Within PBE+D3(BJ), WMoS<sub>2</sub>Se<sub>2</sub> [Cm] (uniaxial strain ∥ [010]: -0.8%) is found to have a volume of 19 Å³ per atom.

Within PBEsol, Sr<sub>2</sub>NbTiO<sub>6</sub> [P4/mmm] (+4.5% (001) biaxial strain) is found to have a computed band gap of 0.0 eV.

Within MACE-MPA-0 (machine-learned potential), Mo<sub>2</sub>CrN<sub>3</sub> [R-3] is found to have a bulk modulus of 404 GPa.

Within PBE+D3(BJ), Ag<sub>2</sub>Al<sub>2</sub>SeS<sub>3</sub> [C2] is found to have a hole mass (harmonic mean over directions) of 0.598 m_e.

ZnMnSSe [R3m] was studied in r2SCAN (remark: doubtful: it includes the strain energy of another functional's geometry), where its formation energy equals -0.8 eV per atom.

Sr2BN2Cl [R-3m] was studied in PBE (remark: without LO-TO splitting), where its highest zone-center phonon equals 1742 cm⁻¹.

ZnGeN<sub>2</sub> (zinc germanium nitride) [P3m1] (uniaxial strain ∥ [11-20]: +2.4%) was studied in PET-OMAD-S (machine-learned potential), where its energy relative to the unstrained cell equals 4.247 meV/atom and its uniaxial stress, positive in tension equals 4.806 GPa.

Within r2SCAN, K2SnWO6 [Fm-3m] is found to have a computed band gap of 3.3 eV.